TiW2Pt (Ama2, No. 40) by r2SCAN+SOC => energy of formation -0.28 eV/atom
Cs2Ca2AsP (P4mm) by PBEsol+D3(BJ) => energy of formation -0.90 eV/atom